Computed values

formula	symmetry	functional	volume [Å³/atom]
orthorhombic Sc<sub>2</sub>ZrTaNi<sub>8</sub>Ga<sub>4</sub>	Imm2	r2SCAN meta-GGA	14.0